Ge substituting for O (site 3 of 3) in BaNb2O6 [Pbam] (8.33% Ge) was studied in r²SCAN (remark: doubtful), where its net spin moment of the cell equals 0.133 μB and its largest spin moment on one atom equals 0.038 μB.
Within mBEEF, the (110) facet of cubic RhIn2 [#225] (film thickness 11.1 Å) is found to have a work function of 4.4 eV.
A neutral Al vacancy in Sr2RuAlO6 [Fm-3m] (40-atom cell, from the pure elements) was studied in MACE-MPA-0 (machine-learned potential) (remark: not the ground state), where its defect formation energy equals 8.0 eV.
hexagonal CuAuO2 [#194] was studied in HSE06, where its density of states within about 0.4 eV of the Fermi level equals 0.183 states/eV per atom, its spin polarisation near the Fermi level equals -9.92 % and its largest spin moment on one atom equals 1.000 μB.
The (100) surface of CaPdPtGe2 [I-4m2] (4.3 Å film) was studied in MGGAC, where its work function equals 4.1 eV.
A neutral vacant C site in cubic Ni6In2C [#225] (36-atom supercell, referenced to the pure elements) was studied in HSE06 (remark: doubtful: it includes the strain energy of another functional's geometry), where its defect formation energy equals 0.6 eV.
Within HSE06, triclinic Na4Li4HfSnO8 [#2] (remark: doubtful: it includes the strain energy of another functional's geometry) is found to have an energy of mixing from Na2Li2HfO4 and Na2Li2SnO4 in the C2/m structure of 7.278 meV/atom.
Within HSE06, an Ag atom occupying a Si lattice site in tetragonal yttrium disilicide (5% Ag doping) is found to have a density of states within about 0.4 eV of the Fermi level of 0.337 states/eV per atom.
Within HSE06, a P atom occupying a Te lattice site in tetragonal Rb4HfTe4 [#121] (1 of 16 replaced) is found to have a substitution energy of 2.4 eV.
Within PBEsol, a Rb atom occupying a Ba lattice site (site 2 of 2) in trigonal Ba3Zr2TiO9 [#164] (1 of 9 replaced) is found to have a largest spin moment on one atom of 0.047 μB.
The (010) surface of LiNd2O3H [Immm] (5.5 Å film) was studied in PET-OMat-S (machine-learned potential), where its surface energy equals 1.2 J/m2.
Within LDA, a Sn atom occupying a Ga lattice site (site 2 of 3) in trigonal In3Ga3N4As2 [#156] (1 of 9 replaced) is found to have a density of states within about 0.4 eV of the Fermi level of 0.177 states/eV per atom.
Within PBEsol, the (010) facet of monoclinic HgTl2SnI4 [#12] (film thickness 7.0 Å) is found to have an ionization energy of 5.3 eV.
Within r²SCAN, the (101) facet of tetragonal FeRh3Al2 [#123] (film thickness 5.6 Å) is found to have a surface energy of 2.5 J/m2.
A Cl atom occupying an O lattice site in orthorhombic BaP2O4H4 [#68] (1 of 16 replaced) was studied in r2SCAN+D3(BJ), where its substitution energy equals 3.6 eV.
Within HSE12, the (100) facet of tetragonal SrIrBN [#129] (film thickness 9.4 Å) (remark: doubtful: it includes the strain energy of another functional's geometry) is found to have a surface energy of 1.6 J/m2.